DFT results

Nb((CH₃)₃CN)(N(CH₃)₂)3 + SiH₄ → Nb((CH₃)₃CNH)(N(CH₃)₂)3(SiH₃) addition channel in the gas phase by ωB97X-D3(BJ) → H-Si distance (broken bond, in the product) 2.64 Å, H-Si Mayer bond order (broken bond, in the product) 0.00, Nb-Si distance (new bond in the product) 2.59 Å, Nb-Si Mayer bond order (new bond in the product) 0.96, H-N distance (new bond in the product) 1.01 Å, H-N Mayer bond order (new bond in the product) 0.95
gaseous InMe2(OH2), name: aquadimethylindium by CCSD(T)//ωB97X-D3(BJ) (remark: not checked against measurements) → vertical ionization energy 6.40 eV, adiabatic ionization energy 5.16 eV, vertical electron affinity 0.61 eV, adiabatic electron affinity (the anion is in loosely held pieces) 1.41 eV, anion vertical detachment energy (the anion is in loosely held pieces) 1.94 eV
O₃/Cu₂O(111) adsorption system with a bare substrate, coverage 0.81 per nm², intact by r2SCAN+rVV10 (remark: the gap nearly closes, so it's sensitive to the cell and method; distant slab atoms move, so it may depend on the cell's size; the surface is metastable, as it has a lower form) → net Bader charge on the adsorbate -0.97 e, vacuum level shift on adsorption 0.26 eV
wurtzite Al₀.₆₇Sc₀.₃₃N(0001) sandwiched between short-circuited Ru(0001) electrodes, 8 cation planes thick, ordered alloy with zigzag chains of the rarer cation, hcp Ru strained to fit the film, abrupt single-domain model by RPBE on r2SCAN+rVV10 geometries (remark: the same calculation in HSE06 missed its lab check) → electron barrier (interface that the polarization points away from) 1.27 eV, electron barrier (interface that the polarization points toward) 1.56 eV, hole barrier (interface that the polarization points away from) 1.73 eV, hole barrier (interface that the polarization points toward) 1.44 eV
the reaction Co(CH3N(CH3)CH2CHN(CH3)CH3)* → Co* + CH3N(CH3)CH2CHN(CH3)CH3* on Si-terminated CoSi2(111) by harmonic transition-state theory on rev-vdW-DF2 (remark: this method missed its lab check on barriers) → log10 of the forward rate constant in s⁻¹ (200 °C) 4.5, log10 of the forward rate constant in s⁻¹ (300 °C) 6.1, log10 of the forward rate constant in s⁻¹ (400 °C) 7.3, log10 of the backward rate constant in s⁻¹ (300 °C, per site at unit coverages) 9.3
ZnO (wurtzite), Mg content 50% of cation sites, (0001) film at -1% biaxial strain, one quasi-random Zn24Mg24O48 cell, uniform polarization reversal through the layered hexagonal structure by DFT (LDA) (remark: the same calculation in r2SCAN+rVV10 missed its lab check; real films switch at far lower fields) → intrinsic coercive field from the path's steepest slope (forward) 27.9 MV/cm, intrinsic coercive field from the path's steepest slope (backward) 27.8 MV/cm
the gas-phase dissociative electron attachment e⁻ + AlF(NH2)2 → AlF(NH2) + NH2⁻ by CCSD(T)//ωB97X-D3(BJ) (remark: not checked against measurements) → thermochemical threshold energy at 0 K 3.89 eV
the reaction C2H2* → 2 CH* on Rh(111) precovered with 23.8 B per nm², 1.01 nm² cell by r2SCAN+rVV10//rev-vdW-DF2 (remark: not checked against measurements; the surface itself rearranges; the layer rearranges into a lower form than its reference; the layer has a lower arrangement that the search missed; the slab's lower magnetic state isn't used) → reaction energy (each species adsorbed separately) -0.46 eV